Within DFT (r2SCAN), a free-standing 0.82 nm diameter [100] nanowire of PtAl2 (Fm-3m) (18 atoms per repeat, as Al12Pt6, 300 K, current along the wire) (remark: not checked against measurements) is found to have a ballistic conductance G$_b$ of 3.91 G₀, a ballistic electrical conductance divided by cross-section area of 0.581 ×10¹⁵ S/m², a ballistic conductance per unit area relative to bulk of 0.630 and a conductivity ratio σ/σ$_{bulk}$ assuming equal, constant relaxation times of 0.379.
the reaction Rh(EtCp)(chd)* → Rh(cyclo[C(CHCH3)CHCHCHCH])(chd)* + H* on Rh(211) precovered with 11.2 H per nm² (1.78 nm² cell, chd: 1,3-cyclohexadiene) was studied in rev-vdW-DF2, where its d$_{TS}$(C-H), breaking bond equals 1.47 Å, its transition-state imaginary-mode wavenumber with immobile slab atoms, sign dropped equals 568 cm-1, its net atomic Bader charges summed over the adsorbate in the transition state equals 0.01 e and its ZPE difference between transition state and initial state equals -0.16 eV.